Compound  Theory  Remark  Static relative permittivity
Si0.18B0.49C0.16H0.17 glass (ρ = 2.239 g/cm³)  DFT-r2SCAN  a learned potential made the glass  13.7
Si0.89B0.11O1.67N0.19 glass  DFT-r2SCAN  a learned potential made the glass  4.20
Nb2O5-Ta2O5-TiO2 glass (19.6 mol% Ta2O5 and 13.1 mol% TiO2, balance Nb2O5)  DFT-r2SCAN  a learned potential made the glass  25.4
amorphous Ga19Ge14Te67  DFT-r2SCAN  a learned potential made the glass  23.1
amorphous Al75Mg25 oxide  DFT-r2SCAN  a learned potential made the glass  8.20
Al2O3-SiO2-HfO2-Y2O3 glass (22.8 mol% SiO2, 14.6 mol% HfO2 and 5.7 mol% Y2O3, balance Al2O3)  DFT-r2SCAN  a learned potential made the glass  8.80
HfO2-TiO2-SiO2-ZrO2 glass (20 mol% TiO2, 17 mol% SiO2 and 8 mol% ZrO2, balance HfO2)  DFT-r2SCAN  a learned potential made the glass  17.1
Ta2O5-HfO2-TiO2-GeO2 glass (24.9 mol% TiO2, 23.7 mol% GeO2 and 18.3 mol% Ta2O5, balance HfO2)  DFT-r2SCAN  a learned potential made the glass  16.3
Se59Sb41 glass  DFT-r2SCAN  a learned potential made the glass  28.8
Si0.58H0.42 glass (ρ = 1.839 g/cm³)  DFT-r2SCAN  a learned potential made the glass  9.15
Al0.76Si0.24O0.68N0.63 glass  DFT-r2SCAN  a learned potential made the glass  9.26
S51Sb31Se10As8 glass  DFT-r2SCAN  a learned potential made the glass  16.7